Q: What does r2SCAN+rVV10 with HSE06 band edges give for LaOBr on PtO2 (remark: this method failed a lab check: barrier for holes)?
A: The VBO (PtO2 relative to LaOBr) is -0.303 eV.

Task: estimate the r2SCAN+rVV10 with HSE06 band edges result for MgPSe3 on GaS (remark: this method failed a lab check: barrier for holes).
Answer: VBO (GaS relative to MgPSe3) -0.219 eV

Q: What does r2SCAN+rVV10 with HSE06 band edges give for InOBr on ZrNBr (remark: this method failed a lab check: barrier for holes)?
A: The VBO (ZrNBr relative to InOBr) is 0.977 eV.

Q: What does r2SCAN+rVV10 with HSE06 band edges give for monolayer WSi2N4 stacked on monolayer MgAl2S4 (remark: this method failed a lab check: barrier for holes)?
A: The VBO (MgAl2S4 relative to WSi2N4) is -0.223 eV.

Q: What does r2SCAN+rVV10 with HSE06 band edges give for WTeSe on Mo0.25W0.75S2 (remark: this method failed a lab check: barrier for holes)?
A: The VBO (Mo0.25W0.75S2 relative to WTeSe) is -0.566 eV.

Q: What does r2SCAN+rVV10 with HSE06 band edges give for YOI on ZrNI (remark: this method failed a lab check: barrier for holes)?
A: The VBO (ZrNI relative to YOI) is 1.49 eV.

Task: estimate the r2SCAN+rVV10 with HSE06 band edges result for monolayer ZrSe2 stacked on monolayer SnS2 (remark: this method failed a lab check: barrier for holes).
Answer: VBO (SnS2 relative to ZrSe2) -1.38 eV

Task: estimate the r2SCAN+rVV10 with HSE06 band edges result for monolayer PbO stacked on monolayer WSi2N4 (remark: this method failed a lab check: barrier for holes).
Answer: VBO (WSi2N4 relative to PbO) -0.420 eV

Q: What does r2SCAN+rVV10 with HSE06 band edges give for monolayer WTeSe stacked on monolayer W0.5Mo0.5S2 (remark: this method failed a lab check: barrier for holes)?
A: The VBO (W0.5Mo0.5S2 relative to WTeSe) is -0.665 eV.

Task: estimate the r2SCAN+rVV10 with HSE06 band edges result for monolayer MgCl2 stacked on monolayer MoO3 (remark: this method failed a lab check: barrier for holes).
Answer: VBO (MoO3 relative to MgCl2) -0.425 eV

Q: What does r2SCAN+rVV10 with HSE06 band edges give for PtSSe on GeI2 (remark: this method failed a lab check: barrier for holes)?
A: The VBO (GeI2 relative to PtSSe) is -0.283 eV.

Q: What does r2SCAN+rVV10 with HSE06 band edges give for monolayer SrFI stacked on monolayer GeH (remark: this method failed a lab check: barrier for holes)?
A: The VBO (GeH relative to SrFI) is 2.07 eV.

Task: estimate the r2SCAN+rVV10 with HSE06 band edges result for YOI on PtO2 (remark: this method failed a lab check: barrier for holes).
Answer: VBO (PtO2 relative to YOI) -1.32 eV

Q: What does r2SCAN+rVV10 with HSE06 band edges give for monolayer HfS2 stacked on monolayer GaS (remark: this method failed a lab check: barrier for holes)?
A: The VBO (GaS relative to HfS2) is 0.0489 eV.

Task: estimate the r2SCAN+rVV10 with HSE06 band edges result for monolayer MoTe2 stacked on monolayer W0.25Mo0.75S2 (remark: this method failed a lab check: barrier for holes).
Answer: VBO (W0.25Mo0.75S2 relative to MoTe2) -1.01 eV

Q: What does r2SCAN+rVV10 with HSE06 band edges give for monolayer ZrNCl stacked on monolayer SnS (remark: unreliable, as it has next to no gap; this method failed a lab check: barrier for holes)?
A: The VBO (SnS relative to ZrNCl) is 2.33 eV.

Q: What does r2SCAN+rVV10 with HSE06 band edges give for WSeTe on WSSe (remark: this method failed a lab check: barrier for holes)?
A: The VBO (WSSe relative to WSeTe) is -0.549 eV.

Task: estimate the r2SCAN+rVV10 with HSE06 band edges result for monolayer HfS3 stacked on monolayer ZrSe3 (remark: this method failed a lab check: barrier for holes).
Answer: VBO (ZrSe3 relative to HfS3) 0.762 eV

Q: What does r2SCAN+rVV10 with HSE06 band edges give for monolayer antimonene stacked on monolayer ZrNCl (remark: this method failed a lab check: barrier for holes)?
A: The VBO (ZrNCl relative to antimonene) is -2.58 eV.

Q: What does r2SCAN+rVV10 with HSE06 band edges give for monolayer MoSeS stacked on monolayer phosphorene (remark: this method failed a lab check: barrier for holes)?
A: The VBO (phosphorene relative to MoSeS) is 0.878 eV.

Q: What does r2SCAN+rVV10 with HSE06 band edges give for monolayer CdI2 stacked on monolayer HfSSe (remark: this method failed a lab check: barrier for holes)?
A: The VBO (HfSSe relative to CdI2) is 0.481 eV.

Task: estimate the r2SCAN+rVV10 with HSE06 band edges result for monolayer GeI2 stacked on monolayer PdS2 (remark: this method failed a lab check: barrier for holes).
Answer: VBO (PdS2 relative to GeI2) 0.0795 eV

Q: What does r2SCAN+rVV10 with HSE06 band edges give for monolayer LaOI stacked on monolayer WS2 (remark: this method failed a lab check: barrier for holes)?
A: The VBO (WS2 relative to LaOI) is 1.14 eV.

Q: What does r2SCAN+rVV10 with HSE06 band edges give for monolayer LaOI stacked on monolayer MoTeSe (remark: this method failed a lab check: barrier for holes)?
A: The VBO (MoTeSe relative to LaOI) is 1.26 eV.